| compound | space group | system | method | shortest Ta–Ga separation, defect charge +2 [Å] | shortest Ta–Ga separation, defect charge +1 [Å] | shortest Ta–Ga separation, defect charge 0 [Å] | shortest Ta–Ga separation, defect charge -1 [Å] |
|---|---|---|---|---|---|---|---|
| CuAu-ordered GaAlAs2 | P-4m2 | interstitial Ta, an ordered alloy | DFT (r2SCAN) | 2.64 | 2.56 | 2.52 | 2.51 |